Simulation summary

Ni2Si [Pnma], free-standing 0.37 nm thick (010) film, 2 atomic layers, 300 K, current along [100]
functional: r2SCAN
remark: not checked against measurements
ballistic conductance per unit width G/W: 7.14 G₀/nm
ballistic conductance normalised to cross-sectional area: 1.50 ×10¹⁵ S/m²
ballistic conductance per unit area relative to bulk: 2.20
relative conductivity σ/σ_bulk (constant-τ approximation, same τ for both): 1.81

an O vacancy near the interface of SiO2 on GaN(1-100), 0.7 Å into the amorphous SiO2 from interface 1
functional: TASK
remark: one site in one model; shallow levels aren't counted
stable charge state q at EF = EV (GaN): 1 e
charge state with the lowest formation energy for EF at the CBM of GaN: 0.00 e